DFT results

Formula & Symmetry & Case & experimental value & Functional & Remark & Result \\
\hline
Li3AuAl4Te8 & P-4 & - & - & DFT-r2SCAN & - & magnetic moment 0.0 μB/atom \\
calcium gallium oxide (CaGa2O4) & P21/m & - & - & DFT-r2SCAN & - & magnetic moment 0.0 μB/atom \\
Sr21Nd6O26 & I4/mmm & (110) surface & - & DFT-r2SCAN & - & E_surf 0.5 J/m2 \\
rubidium molybdenum oxide (Rb2MoO4) & Fd-3m & (100)-oriented surface, alternative slab cut & - & DFT-r2SCAN & may be polar & E_surf 0.7 J/m2 \\
NaSi2 & P-3m1 & - & NaSi2 (tetragonal): density = 1.32 g/cm³ & DFT-r2SCAN & - & calculated density 2.00 g cm⁻³; ΔE vs. competing phases 95 meV/atom; crystal binding energy relative to isolated atoms 3.42 eV/atom; N(EF) 0.35 per eV per atom \\
magnesium beryllium sulfide (Mg3BeS4) & P-43m & - & - & HSEsol & - & theoretical min. direct gap 4.55 eV; calculated density 2.18 g cm⁻³; ΔE vs. competing phases 102 meV/atom \\
strontium nickel hydride (SrNiH3) & Cmcm & - & - & DFT-r2SCAN & - & ΔHf -0.5 eV/atom \\
lanthanum bismuth oxide (LaBiO4) & C2/c & - & - & r2SCAN+rVV10 & - & shear modulus G 62 GPa; E 160 GPa \\
WONI & Pnma & - & - & r2SCAN+rVV10 & - & shear modulus G 25 GPa; E 64 GPa \\
sodium bismuth selenide (NaBi3Se5) & C2/m & - & - & r2SCAN+rVV10 & - & calculated density 6.85 g cm⁻³; ΔE vs. competing phases 15 meV/atom; crystal binding energy relative to isolated atoms 3.09 eV/atom \\
actinium scandium oxide (AcScO3) & R-3c & - & - & r2SCANh & - & theoretical min. direct gap 5.54 eV; theoretical electronic band gap Eg with SOC included 5.51 eV; calculated density 7.71 g cm⁻³; ΔE vs. competing phases 7 meV/atom \\
Li2BeF4 & Cmcm & - & - & DFT-r2SCAN & - & bulk modulus 64 GPa \\